Computed values

Task: estimate the r2SCAN+SOC result for P substituting for Si (site 2 of 3) in a sheet of Ge2Si3C5 (1 in 12).
Answer: density of states within about 0.4 eV of the Fermi level 0.101 states/eV per atom

Q: What does DFT-r2SCAN give for a neutral Cu vacancy (site 1 of 3) in CaCu12 (space group C2/m) (26-atom cell)?
A: The density of states within about 0.4 eV of the Fermi level is 0.302 states/eV per atom.

Q: What does DFT-PBEsol give for tin on the gallium site in Ag1 Ga1 Pd1 Pt1 (space group P4mm, tetragonal) (1 in 8)?
A: The density of states within about 0.4 eV of the Fermi level is 0.278 states/eV per atom.

Task: estimate the MS-PBEl result for In substituting for Pt (site 1 of 2) in SnPt3Se8 (space group P-3m1) (1 in 9).
Answer: density of states within about 0.4 eV of the Fermi level 0.156 states/eV per atom